DFT results

Sn4CuPd2 [R-3m], at 3 GPa by r2SCAN (remark: without LO-TO splitting) -> ω_max(Γ) 229 1/cm
Zn3SiAl [P63mc], on the lattice of Zn3GaAl by r2SCAN (remark: doubtful: the k-mesh, or the interpolation on it, may be too coarse) -> N(E) within ~0.2 eV of EF 0.265 states/eV per atom
YSc4GaN6 [P-3m1] by SCAN -> theoretical lowest direct band-gap energy E_dir 1.541 eV
K4CuP2S8 [P-1] by PBEsol -> lowest optical-branch frequency at the BZ center (negative for an imaginary mode) 42.55 1/cm
TaNb2W3C3 [P3m1] by r2SCAN -> electron-phonon resistivity at 300 K 19.0 μΩ-cm
Fe4Re [I4/mmm] by PBEsol -> elastic stiffness c13 213.4 GPa, elastic stiffness c33 328.0 GPa, elastic stiffness c44 160.7 GPa, largest local spin magnetic moment μ_spin 2.433 Bohr magnetons, Poisson's ratio νH in the Hill approximation 0.308, polycrystalline P-wave velocity 5.736 km s⁻¹
TaRh [Pmma] by WC -> theoretical band gap 0.00 eV [lab value: TaRh (phase not stated): band gap = 0 eV (a metal, no gap)]
Y5Ga [P4/mmm] by vdW-DF3-opt1 -> ΔEf -0.20 eV atom⁻¹